According to HISS, In_Hf near the a-HfO2/a-In3GaZn2O8 interface (1.2 Å deep in the a-HfO2 layer measured from interface 1, bonded to 6 O) (remark: one site in one model; shallow levels aren't counted) has a stable charge with the Fermi level at the VBM of amorphous In3GaZn2O8 of 0.00 e and a stable charge with the Fermi level at the CBM of amorphous In3GaZn2O8 of -1 e.
According to B3LYP-D4/C-PCM, the fourth transition state in the aqueous cleavage of the Ti-O bond of Ti(OH)3-OSi(OH)3 (a cluster model of a silicate of Ti) by H3PO4 (3 further explicit waters, etchant at 1 mol/L, a path on which the metal first binds the new group; at this point: Ti-O breaks) has a Ti-O distance (bond to the leaving group) of 2.720 Å and a magnitude of the imaginary frequency of 62 cm-1.
According to r2SCAN, an ordered alloy with Cd on 1 of 8 Ga sites in GaAs (F-43m) (neutral Ga7CdAs8 cell of symmetry F-43m, in shear on (111) along [11-2], other stresses relaxed) (remark: not checked against measurements; earlier instabilities weren't tested) has an ideal shear strength (first peak of the true stress) of 5.52 GPa, an engineering shear strain at the peak stress of 35 % and a change in the ideal shear strength from the pure host's of -13.1 %.
According to r2SCAN, an Ti atom dissolved interstitially in amorphous Al2O3 (q = +2, ensemble mean over amorphous models, lowest-energy site in each) (remark: a learned potential made the glass) has a Bader charge of Ti of 1.56 e and a net spin moment of 2 μB.
At the r2SCAN level, RhAl (CsCl prototype), Σ3 (111)[1-10] symmetric tilt grain boundary, Zn on Rh site (solute coverage of one atom per 0.61 nm²) (remark: not checked against measurements; the fracture surfaces are metastable) shows a Rice-Wang change in the work of separation per solute atom (negative if embrittling) (solute left where the cleavage finds it) of -0.86 eV, a change in the work of separation per area (solute left where the cleavage finds it) of -0.22 J/m² and a free-surface segregation energy from a substitutional site in bulk RhAl (negative if bound) (solute left where the cleavage finds it) of -2.18 eV.
At the rev-vdW-DF2 level, an ordered monolayer of the carboxylic acid C11H5F17O2 (R-COOH → RCOO* + ½ H2, R = 1H,1H,2H,2H-perfluorodecyl) on bare WC(0001), ending in W (molecular coverage 2.73 nm⁻², 1 per periodic cell) (remark: this kind of calculation missed its lab check; a carboxylate has bent over, and binds through its carbon too) shows a monolayer thickness (from the uncoated surface's top atom to the molecules', not counting H) of 11.0 Å.
According to HSE06, S on N's site next to a vacancy of N in wurtzite AlN (P63mc) (charge -1, spin 1/2, about C1 symmetry, nucleus: Al with 2 N at 1.97 to 2.00 Å, 1 S at 2.33 Å and 1 Al at 2.45 Å, 2.81 Å from the atom with the most spin) has a quadrupole coupling eQVzz/h of ²⁷Al of -9.17 MHz, a field-gradient asymmetry η of 0.70, a net spin on the atom (in its Voronoi cell) of 0.189 electrons, a net s spin on the atom (in its PAW sphere) of -0.002 electrons, a net p spin on the atom (in its PAW sphere) of 0.030 electrons and a net d spin on the atom (in its PAW sphere) of 0.022 electrons.
At the r2SCAN+rVV10//rev-vdW-DF2 level, the bond-breaking step HCOOH* → HCO* + OH* on Mo(110) with a pre-adsorbed (Cp) layer of 2.3 nm⁻² (A = 1.75 nm²) (remark: not checked against measurements) shows a reaction energy (each species adsorbed separately) of -1.43 eV.
At the PBEsol on HSE06 geometries level, a Si dangling bond (backed by two N and one O) with added O (charge 0; spin moment 1 μB; at the interface; nearest its centre are O at 0.8 Å, Si at 0.8 Å and N at 2.1 Å) in a stack of Si3N4 with an overlayer of SiO2 (remark: atoms' shifts narrowly missed their lab check; one small model of the interface; a lower structure may be missing) shows an initial-state O 1s binding-energy shift caused by the defect (one atom 2.9 Å from the defect's centre) of -0.17 eV, an initial-state Si 2p binding-energy shift caused by the defect (one atom 3.0 Å from the defect's centre) of 0.05 eV, an initial-state O 1s binding-energy shift caused by the defect (one atom 3.1 Å from the defect's centre) of -0.22 eV, an initial-state Si 2p binding-energy shift caused by the defect (one atom 3.1 Å from the defect's centre) of -0.05 eV, an initial-state O 1s binding-energy shift caused by the defect (one atom 3.3 Å from the defect's centre) of -0.14 eV and an initial-state Si 2p binding-energy shift caused by the defect (one atom 3.4 Å from the defect's centre) of -0.21 eV.
At the binary-encounter-Bethe (BEB) theory on Hartree-Fock orbitals with an ωB97M-V threshold level, gaseous SnCp2 (name: bis(cyclopentadienyl)tin) (remark: this method missed its lab check) shows a peak total electron-impact ionization cross section of 26.4 Å².
At the LDA on r2SCAN+rVV10 geometries level, a ferroelectric Pca2_1 ZrO2(001) film sandwiched between W(110) electrodes under short-circuit conditions (8 cation planes thick, bcc W strained to fit the film, abrupt single-domain model, polarization counted from cubic fluorite, polarized from bottom to top, with one O moved from the film's outermost layer into the electrode at the bottom interface, one per 80 Å², neutral cell) (remark: the same calculation in r2SCAN+rVV10 missed its lab check) shows an energy to move that O into the electrode of 2.39 eV.
According to r2SCAN, P on Si's site near the interface of HfO2 on Si(001) (0.4 Å into the Si from interface 1, the upper (001) face of Si against HfO2) (remark: one site in one model; shallow levels aren't counted; includes a wider rearrangement of the stack) has a stable charge with the Fermi level at the VBM of Si of 1 e and a stable charge with the Fermi level at the CBM of Si of -1 e.
At the HISS level, an interstitial H atom near the interface of HfO2 with GaN(0001) (0.1 Å into the GaN from interface 2, the N face, (000-1), of GaN against HfO2, bonded to 1 N at charge +1, bonded to 2 Hf at charge -1, Fermi level at the VBM of GaN, against H2 molecules) (remark: one site in one model; not checked against measurements) shows a formation energy (charge +1) of -3.21 eV and a formation energy (charge -1) of 3.52 eV.
According to HISS, amorphous tin zinc oxide (Sn:Zn = 1:2 in atomic ratio) with interstitial hydrogen (remark: a learned potential made the glass; not checked against measurements; some of its traps are shallow in r2SCAN, and may ionise in a larger cell) has a standard deviation over samples of the transition level (+1/-1, between each charge's most stable site) of 0.21 eV.
At the r2SCAN level, hafnium(IV) carbide (Fm-3m) (sheared along [11-2] on (111), cell otherwise free to relax) shows a stiffness of the softest long-wavelength acoustic wave (at 14% shear strain) of 119.6 GPa and a stiffness of the softest long-wavelength acoustic wave (at 17.5% shear strain) of 95.7 GPa.
According to RPBE, Si diffusion in bulk hcp Ru (remark: the same calculation in r2SCAN missed its lab check) has a migration barrier of the pair of substitutional Si and a vacancy on Ru sites of 1.64 eV.
At the DD-r2SCAN level, a W substitutional on Al in α-aluminum(III) oxide (total magnetic moment 2 μB for q = -1 and 1 μB for q = -2) (remark: one charge is never the lowest (negative U); a lower state was found; such values missed their lab check) shows a vertical photoionization energy (electron release from charge -2) of 3.50 eV and a vertical emission energy if radiative (hole capture at charge -2) of 6.65 eV.
At the r2SCAN+rVV10 level, a surface Ti atom (bonded to 5 O, and to N of the adsorbate; 0.6 Å below the adsorbate-free surface's top heavy atom; one of 3 alike) beside the adsorbed product of the step Ta(NMe2)5 → Ta(NMe2)4* + NMe2* on clean anatase TiO2(101) (0.86 nm⁻² coverage) (remark: the product may have lower forms) shows a shortest bond length Ti-O of 1.86 Å, a longest bond length Ti-O of 1.97 Å and a bond length Ti-N (to the adsorbate) of 2.45 Å.
According to r2SCAN+rVV10, anatase TiO2 (101) (bulk I41/amd, free-standing slab, 6 cation layers) ((2×1) surface supercell, unpassivated, 2 In_Ti + 1 V_O per 39 Å², dopants in the central layers) (remark: not checked against measurements; the k-mesh can miss a band edge) has an ionisation energy (mean of both faces) of 7.71 eV, an electron affinity (mean of both faces) of 4.87 eV and a calculated band gap (counting any surface states) of 2.84 eV.
At the PBEsol on r2SCAN geometries level, a Bi substitutional on Ta in tantalum heminitride (P-31m) (element-rich limits at μi = μi(pure element) or where a vacancy formation energy reaches zero, other compounds neglected) (remark: not checked against measurements) shows a solution energy (Ta-rich, Bi from bulk Bi) of 5.33 eV and a solution energy (N-rich, Bi from bulk Bi) of 3.74 eV.
At the RPBE level, a regular Si-O bond near the interface of monoclinic HfO2(001) on amorphous SiO2 (0.6 Å into the amorphous SiO2 from interface 1, total charge 0, reaction: Si-O + HF → Si-F + H-O) (remark: one path at one site in one model; the bonds that change differ from those named; an end point may not be fully relaxed; the path dips below its end; not checked against measurements) shows an energy of the final state relative to the neutral site alone and HF in the gas of 0.66 eV.
At the RPBE on r2SCAN geometries level, Re diffusion via vacancies in hafnium diboride (P6/mmm) (on the Hf sublattice, in a pair with one Hf vacancy) (remark: not checked against measurements; activation energies built on it missed their lab check) shows a migration barrier (within the (001) plane) of 5.78 eV, a upper bound on the migration barrier (in all three dimensions) of 8.60 eV and a top of the highest hop in which the guest moves (above the lowest guest-vacancy pair) of 5.69 eV.
According to r2SCAN with a full core hole, an O atom (neighbours Ga at 1.87 Å (which has 4 O), In at 2.15 Å (5 O), In at 2.18 Å (6 O); 2.6 Å from the defect) at an O vacancy (charge +2; the missing O was bonded to 1 In and 2 Ga; nearest metals Ga at 2.2 Å, In at 2.3 Å, Ga at 2.4 Å, Ga at 3.4 Å and Zn at 3.5 Å) in amorphous oxide with a metal composition of In:Ga:Zn = 2:3:1 (1 eV line broadening, absolute energy scale set by the measured peak of ZnO) (remark: such values missed their lab check; a learned potential made the glass) has an onset of the O K-edge absorption (where the cross-section reaches 0.25 Mb) of 531.52 eV, a centroid of the O K-edge absorption (over 528 to 548 eV) of 538.32 eV, a peak energy of the O K-edge absorption (1st of 2 peaks) of 532.7 eV and a peak energy of the O K-edge absorption (2nd of 2 peaks) of 537.8 eV.
According to rev-vdW-DF2, the reaction Si3H8* → SiH3SiH2* + SiH3* on Co/Si-terminated CoSi(100) precovered with 3.2 Me-amd per nm² (1.56 nm² cell, Me-amd: N,N'-dimethylacetamidinate) (remark: not checked against measurements; it may split as it lands; the layer has a lower arrangement that the search missed) has a reaction energy (each species adsorbed separately) of -0.62 eV.
At the HISS level, Ca on Ga's site next to a vacancy of Ga in beta-Ga2O3 (C2/m) (on the Ga site with 4 O neighbours at a mean 1.84 Å and the Ga site with 6 O neighbours at a mean 2.00 Å, net spin 2 μB at charge +2 and 1 μB at charge +1, in a metastable form at charge +2 and +1) (remark: one charge is never the lowest (negative U); the same atoms are lower as another defect; may be a broken-symmetry spin state) shows a mass-weighted displacement ΔQ between the charge states (+2/+1) of 2.64 amu^½ Å and a largest displacement of an atom between the charge states (+2/+1) of 0.21 Å.
At the r2SCAN level, a Ga atom (with a share of the trapped electrons; neighbours O at 1.89, 1.95 and 1.98 Å; nearest metal Ga at 2.59 Å; 1.41 Å from the defect) at an O vacancy (charge 0; the missing O was bonded to 3 Ga; nearest metals Ga at 1.4 Å, Ga at 1.6 Å, Ga at 2.8 Å, Ga at 3.2 Å and Ga at 3.4 Å) in non-crystalline In-Ga oxide of metal composition In:Ga = 1:5 (remark: a learned potential made the glass) shows a gain of s electrons in the atom's sphere (relative to the same atom without the defect) of 0.14.
According to rev-vdW-DF2 on r2SCAN+rVV10 geometries, one He atom in MgAl2O4 in the amorphous state (most stable site in a single supercell, center 2.48 Å from the nearest unperturbed host atom, shortest guest–host distance d(He–O) = 2.54 Å) (remark: not checked against measurements; a learned potential made the glass) has a solution energy (from the free gas, negative if bound) of 0.22 eV.
According to G0W0@ωB97X-D3(BJ)//ωB97X-D3(BJ), gaseous AlH(iPr) (name: hydrido(isopropyl)aluminium) (remark: not checked against measurements) has a binding energy of occupied level 13 (counted from the highest, with levels of like energy grouped) of 22.4 eV and a binding energy of occupied level 14 (counted from the highest, with levels of like energy grouped) of 24.7 eV.
According to ωB97M-V/C-PCM//B3LYP-D4, the aqueous cleavage of the Si-O bond of Si(OSiH3)(OH)F-OSiH3 (a cluster model of SiO2) by H2PO4⁻ (3 further explicit waters, etchant at 1 mol/L, associative path) (remark: this method missed its lab check) has a Gibbs energy barrier at 25 °C (largest rise from the reactants or any minimum reached first) of 39.1 kJ/mol and a log10 of the Eyring rate per bond in s⁻¹ (25 °C, 1 mol/L of etchant) of 5.9.
At the r2SCAN on r2SCAN+rVV10 geometries level, an O atom (in a molecule with no bond to the surface; bonded to H and C; donating an H bond to O) of intact adsorbed EtCOOH on Si(100)-(2×1), with one OH and one H on each dimer, and every OH on the same side of the row (coverage 0.85 per nm²) (remark: the surface is metastable, as it has a lower form; at best metastable, as a reacted form is lower) shows a Bader charge of O (ground state) of -1.24 e, a Bader charge of O (with the core hole, counting its charge) of -0.73 e and an adsorbate's gain of Bader electrons with the core hole (which overstates the charge transfer) of 0.12.
At the LAK on r2SCAN geometries level, ZnTe (space group F-43m) doped with Br to 1.1×10²¹ cm⁻³ (6.25% substitution of Te) (neutral dopant repeated periodically, cell clamped at the dopant-free r2SCAN+rVV10 lattice, SO coupling ignored) (remark: the same calculation in HSE06 missed its lab check; the sampled k-points may miss some valleys) shows a rise of the absorption edge (undoped host with as many electrons in jellium) of 0.624 eV, an optical effective mass (undoped host with as many electrons in jellium) of 0.290 m_e and a unscreened plasma energy (undoped host with as many electrons in jellium) of 2.30 eV.
According to RPBE ΔSCF on r2SCAN+rVV10 geometries, a surface N atom (bonded to 5 Ta, and to Si of the adsorbate; 0.6 Å below the adsorbate-free surface's top heavy atom) beside intact adsorbed SiH3(NiPr2) on distorted, bare (100) slab of cubic TaN (0.65 nm⁻² coverage) (remark: its lab check passed, but had no case like this; the thin slab distorts; the surface is metastable, as it has a lower form; the slab is probably too thin, so it may be 0.4 eV off; at best metastable, as a reacted form is lower) has a core-level N 1s binding energy (from the Fermi level, calibrated to one measured line) of 397.87 eV and a core-level N 1s binding-energy shift (relative to the substrate's own line) of -0.58 eV.